Calculations on gaseous Nb(NMe2)2 (name: bis(dimethylamido)niobium) with ωB97M-V//ωB97X-D3(BJ) (remark: not checked against measurements) yield a vertical ionization energy of 6.00 eV, an adiabatic ionization energy (AIE) of 5.64 eV, a vertical electron affinity EA_v of 0.27 eV, an EA_ad of 0.36 eV and a first VDE of the corresponding monoanion of 0.37 eV.
Calculations on gaseous Nb(NtBu)F3 (name: (tert-butylimido)trifluoroniobium) with ωB97M-V//ωB97X-D3(BJ) (remark: not checked against measurements) yield a vertical ionization energy of 10.02 eV, an adiabatic ionization energy (AIE) of 9.39 eV, an EA_ad of 0.88 eV and a first VDE of the corresponding monoanion of 1.97 eV.
With PBE0-D3(BJ)//ωB97X-D3(BJ), we obtain for gaseous CHF=CF (name: 1,2-difluorovinyl radical) (remark: not checked against measurements) a vertical ionization energy of 10.42 eV, a vertical electron affinity EA_v of 1.12 eV and a first VDE of the corresponding monoanion of 2.51 eV.
With PBE0-D3(BJ)//ωB97X-D3(BJ), we obtain for gaseous GeF4(NCMe) (name: (acetonitrile)tetrafluorogermanium) (remark: not checked against measurements) a vertical ionization energy of 12.76 eV, an adiabatic IP (cation fragments into a weakly bound complex) of 11.69 eV, an AEA (anion consists of loosely bound fragments) of 1.75 eV and a VDE (fragmented anion, loosely held together) of 4.29 eV.
Calculations on gaseous SnMe2(OH) (name: hydroxodimethyltin) with ωB97M-V//ωB97X-D3(BJ) (remark: not checked against measurements) yield a vertical ionization energy of 7.58 eV, an adiabatic ionization energy (AIE) of 6.62 eV, a vertical electron affinity EA_v of 1.20 eV, an EA_ad of 1.87 eV and a first VDE of the corresponding monoanion of 2.42 eV.
With PBE0-D3(BJ)//ωB97X-D3(BJ), we obtain for gaseous tBuBr (name: tert-butyl bromide) a vertical ionization energy of 9.79 eV.
Calculations on gaseous Al(iPr)2 (name: diisopropylaluminium) with PBE0-D3(BJ)//ωB97X-D3(BJ) (remark: not checked against measurements) yield a vertical ionization energy of 6.68 eV, a vertical electron affinity EA_v of 0.62 eV, an EA_ad of 0.95 eV and a first VDE of the corresponding monoanion of 1.18 eV.
Calculations on gaseous NiHF (name: fluorohydridonickel) with CCSD(T)//ωB97X-D3(BJ) (remark: not checked against measurements; not a one-electron transition, so may not be a spectrum's first strong band) yield a vertical ionization energy of 11.73 eV.
Calculations on gaseous SnF3Cl (name: chlorotrifluorotin) with ωB97M-V//ωB97X-D3(BJ) (remark: not checked against measurements) yield a vertical ionization energy of 13.25 eV, an adiabatic ionization energy (AIE) of 12.45 eV, a vertical electron affinity EA_v of 1.34 eV, an EA_ad of 2.52 eV and a first VDE of the corresponding monoanion of 3.93 eV.
Calculations on gaseous FeBr(CO) (name: bromo(carbonyl)iron) with ωB97M-V//ωB97X-D3(BJ) (remark: not checked against measurements) yield a vertical ionization energy of 8.70 eV and an adiabatic ionization energy (AIE) of 8.02 eV.
With CCSD(T)//ωB97X-D3(BJ), we obtain for gaseous BaCl2 (name: barium dichloride) (remark: not checked against measurements) a vertical ionization energy of 10.06 eV, an adiabatic ionization energy (AIE) of 8.99 eV, a vertical electron affinity EA_v of 0.87 eV, an EA_ad of 0.98 eV and a first VDE of the corresponding monoanion of 1.01 eV.
With PBE0-D3(BJ)//ωB97X-D3(BJ), we obtain for gaseous In(C5Me5) (name: (pentamethylcyclopentadienyl)indium) (remark: not checked against measurements) a vertical ionization energy of 7.27 eV and an adiabatic ionization energy (AIE) of 6.71 eV.
With B2GP-PLYP-D3(BJ)//ωB97X-D3(BJ), we obtain for gaseous SiH2(AsH3) (name: (arsine)dihydridosilicon) (remark: not checked against measurements) a vertical ionization energy of 7.97 eV and an ionization energy (adiabatic, cation rearranged) of 6.99 eV.
With PBE0-D3(BJ)//ωB97X-D3(BJ), we obtain for gaseous Ru(EtCp)Me(CO) (name: carbonyl(ethylcyclopentadienyl)(methyl)ruthenium) (remark: not checked against measurements) a vertical ionization energy of 7.41 eV, an adiabatic ionization energy (AIE) of 7.02 eV, a vertical electron affinity EA_v of 0.86 eV, an EA_ad of 1.29 eV and a first VDE of the corresponding monoanion of 1.67 eV.
Calculations on gaseous InH3(OMe2) (name: (dimethyl ether)trihydridoindium) with B2GP-PLYP-D3(BJ)//ωB97X-D3(BJ) (remark: not checked against measurements) yield a vertical ionization energy of 9.61 eV, an AEA (anion consists of loosely bound fragments) of 0.05 eV and a VDE (fragmented anion, loosely held together) of 1.31 eV.
Calculations on gaseous SiOBr2 (name: dibromooxosilicon) with r2SCAN-D4//ωB97X-D3(BJ) (remark: this method's mean absolute error is over its lab check's limit) yield a vertical ionization energy of 10.49 eV.
Calculations on gaseous VO(OMe)2 (name: dimethoxooxovanadium) with CCSD(T)//ωB97X-D3(BJ) (remark: not checked against measurements; a large triples correction) yield a vertical ionization energy of 8.11 eV, an adiabatic ionization energy (AIE) of 7.87 eV and a first VDE of the corresponding monoanion of 1.53 eV.
Calculations on gaseous MgCl(OH) (name: chloro(hydroxo)magnesium) with CCSD(T)//ωB97X-D3(BJ) (remark: not checked against measurements) yield a vertical ionization energy of 11.31 eV, an adiabatic ionization energy (AIE) of 10.90 eV, a vertical electron affinity EA_v of 0.21 eV, an EA_ad of 0.65 eV and a first VDE of the corresponding monoanion of 1.34 eV.
Calculations on gaseous GeBrI2 (name: bromodiiodogermyl radical) with ωB97M-V//ωB97X-D3(BJ) (remark: not checked against measurements) yield a vertical ionization energy of 8.55 eV, an adiabatic ionization energy (AIE) of 7.79 eV and an EA_ad of 3.83 eV.
Calculations on gaseous RuI2(CO)4 (name: tetracarbonyldiiodoruthenium) with PBE0-D3(BJ)//ωB97X-D3(BJ) (remark: not checked against measurements) yield a vertical ionization energy of 8.29 eV, an ionization energy (adiabatic, cation rearranged) of 7.98 eV and an AEA (anion consists of loosely bound fragments) of 1.72 eV.
Calculations on gaseous CoH(CO)3 (name: tricarbonylhydridocobalt) with B2GP-PLYP-D3(BJ)//ωB97X-D3(BJ) (remark: not checked against measurements; the double hybrid and the other functionals disagree) yield a vertical ionization energy of 8.61 eV and an adiabatic ionization energy (AIE) of 8.60 eV.
With PBE0-D3(BJ)//ωB97X-D3(BJ), we obtain for gaseous Ru(Me-amd)(CO)2 (name: dicarbonyl(N,N'-dimethylacetamidinato)ruthenium) (remark: not checked against measurements) a vertical ionization energy of 7.21 eV, a vertical electron affinity EA_v of 1.37 eV, an EA_ad of 1.56 eV and a first VDE of the corresponding monoanion of 1.79 eV.
With CCSD(T)//ωB97X-D3(BJ), we obtain for gaseous Si(nPr)F2 (name: difluoro(propyl)silicon) (remark: not checked against measurements) a vertical ionization energy of 8.57 eV, an adiabatic ionization energy (AIE) of 7.17 eV, a vertical electron affinity EA_v of 0.94 eV and a first VDE of the corresponding monoanion of 2.27 eV.
With CCSD(T)//ωB97X-D3(BJ), we obtain for gaseous ZnCl(OMe) (name: chloro(methoxo)zinc) (remark: not checked against measurements) a vertical ionization energy of 10.27 eV, an adiabatic ionization energy (AIE) of 9.90 eV, an EA_ad of 0.72 eV and a first VDE of the corresponding monoanion of 2.10 eV.